Calculated properties

## Mg5CdO6 in C2/m, calculated at 600 K
r2SCAN results
κ_L along a: 4.8 W m-1 K-1
κ_L along b: 4.2 W m-1 K-1
κ_lat (c axis): 5.0 W m-1 K-1

## Hf6Co7Al16 in Fm-3m
r2SCAN results
remark: without LO-TO splitting
highest optical phonon frequency at Γ: 412 cm⁻¹

## La4SbTe2Se in P2/m, calculated at 600 K
r2SCAN+rVV10 results
median free path of the heat carriers: 30 nm
median velocity of the phonons responsible for heat conduction: 2.2 km s⁻¹
median relaxation time τ of the heat carriers: 12 ps

## BaLaMgNbO6 in F-43m
r2SCAN results
remark: signs depend on the cell's orientation
SHG tensor component d14: 5.94 pm/V